{"formula": "Si(100)-(2×1), with one H on each dimer atom", "case": "etch step (*Si)2(*SiH)SiH + NH3(g) → (*Si)(*SiH)SiH(NH2) + *SiH (NH3 breaking the Si-Si back bond), 1.18 nm² cell", "xc": "r2SCAN+rVV10", "interatomic Si-N distance in the activated complex (bond made by the reaction) [angstrom]": 1.82, "interatomic Si-H distance in the activated complex (bond made by the reaction) [angstrom]": 1.83, "r(N-H) at the TS, bond broken [angstrom]": 1.26, "r‡(Si-Si), bond cleaved in the reaction [angstrom]": 3.46, "lower limit of the imaginary vibrational frequency at the transition state [cm-1]": 958}
{"formula": "bare tungsten(110)", "case": "reaction SiMe2(nOct)(NMe2) → SiMe2(nOct)* + NMe2* (SiMe2(nOct)(NMe2) = (dimethylamino)dimethyl(octyl)silane), 1.48 nm² periodic slab model", "xc": "r2SCAN+rVV10", "remark": "crowded by its periodic images", "d_TS(Si–N) of the bond cleaved in the reaction [angstrom]": 2.24, "lower limit of the transition-state imaginary frequency [cm-1]": 118}